Calculated properties

* amorphous Si2N2O network, reaction Si-O + H2 → Si-H + H-O of one molecule with one Si-O bond, one representative Si–O–Si bridge (angle 157°, bond to be broken 1.64 Å), attacked Si linked to 1 O and 3 N, leaving O to 2 Si, molecule alongside but not yet reacted: r2SCAN+rVV10 (remark: a learned potential made the glass) net Bader charge of the silicon atom under attack 3.13 e, QTAIM charge of the leaving O atom -1.64 e, Bader charge of the molecule's attacking hydrogen 0.00 e, QTAIM charge of the transferred H atom -0.01 e
* tetragonal (P42/nmc) Hf0.5Zr0.5O2 with Sc on 12.5% of the cation sites and compensating vacancies on 3.12% of the O sites, clamped to the polar phase's (111) plane at 0% biaxial strain, in its own lowest orientation, one quasi-random Hf14Zr14Sc4O62 cell: r2SCAN+rVV10 (remark: not checked against measurements) average high-frequency dielectric constant ε_∞ 4.86
* polar orthorhombic (Pca21) ZrO2 with Be on 6.25% of the cation sites and compensating vacancies on 3.12% of the O sites, stress-free, one quasi-random Zr30Be2O62 cell, single domain, axis 1 the long one and 3 along the polarization as counted from fluorite: r2SCAN+rVV10 clamped-ion e33 0.57 C/m2, internal-relaxation part of the piezoelectric stress coefficient e33 -1.51 C/m2, C33 (clamped-ion) 409 GPa
* clean Si(100)-p(2×2) with buckled dimers, surface Si atom (bonded to 3 Si, and to O of the adsorbate; 0.4 Å below the adsorbate-free surface's top heavy atom) beside reacted Mo(CO)6 (split into C5MoO5 (on Si) and CO (on Si)), θ = 0.85 nm⁻²: PBEsol ΔSCF on r2SCAN+rVV10 geometries (remark: its lab check passed, but had no case like this; other products may be lower) Si 2p3/2 core-electron binding energy (CEBE) from the adsorbate-free substrate's vacuum level on a scale anchored to one measured line 105.24 eV, Si 2p3/2 core-level shift with respect to the substrate line 0.90 eV
* Cu (Fm-3m), pair of substitutional Mo and Cl atoms on the Cu sublattice, 108-site supercell, pair separation 4.56 Å, lattice-site separation 4.37 Å, 2 common host neighbors: PBEsol on rescaled r2SCAN geometries (remark: the same calculation in r2SCAN missed its lab check on indium's pairs in Cu and Ag) binding energy (positive for attraction) 0.106 eV
* gaseous WOF, name: fluorooxotungsten: ωB97X-D3(BJ) harm. freq. (mode 1/3, ascending) 149 cm⁻¹, harm. freq. (mode 2/3, ascending) 641 cm⁻¹, harm. freq. (mode 3/3, ascending) 1056 cm⁻¹
* Co (Fm-3m), free-standing 0.49 nm thick (110) film, 4 atomic layers: r2SCAN on rescaled PBEsol geometries (remark: this method missed its lab check on elements' work functions) electron work function 4.44 eV
* OH⁻-induced splitting of the Si–Si linkage in Si(SiH3)2(OH)-SiH3 (a molecular model of silicon) in water with N(CH3)4⁺ present, with 3 extra water molecules treated explicitly, 1 mol L⁻¹ preassembled etchant, via an associative pathway: B3LYP-D4/C-PCM (remark: this method missed its lab check) Gibbs free energy increase at 25 °C between the two points that define the ωB97M-V barrier 63.4 kJ/mol
* V_O in a-Ga-Zn-O (Ga:Zn = 5:1), simulation cell of 174 atoms, sample ID 2: HISS (remark: a learned potential made the glass; not checked against measurements) E_c − E(+2/0), lowest-energy site for each charge state 0.53 eV
* amorphous porous organosilicate (SiCOH) with a 2:3 molar ratio of methyl groups to silicon (Si27C18O45H54 structural model), reaction Si-O + HBr → Si-Br + H-O of one molecule with one Si-O bond, scission of a representative 1.62 Å bond, with 4 O around the attacked silicon and 2 Si subtending 141° at the leaving oxygen: transition-state theory on r2SCAN+rVV10 (remark: not checked against measurements; the glass is a bond-switching model; rough, as the saddle's unstable mode wasn't resolved; no tunnelling or back reaction) log10 of the pre-exponential factor in s⁻¹ at 900 °C, including the zero-point contribution 11.4
* hydrogen interstitial defect in amorphous In-Ga-Zn oxide of metal composition In:Ga:Zn = 2:1:3, mean value over samples: HISS (remark: a learned potential made the glass; the activation energy is too high, to judge by measurements) effective long-range hopping barrier with the deepest site as energy zero, charge +1 1.46 eV
* amorphous Ta4N5 with one added Ag atom, seeded in the largest open-volume sites and relaxed, site-averaged: DFT-r2SCAN (remark: a learned potential made the glass) net atomic charge of Ag from Bader analysis, saddle point of the easiest hop 0.14 e, V_B(Ag) at the TS of the lowest-E_a hop 17.8 Å³, on-site magnetic moment of silver at the saddle point of the lowest-activation-energy hop 0.0 μ_B, distance from Ag to its nearest atom at the easiest hop's saddle 2.18 Å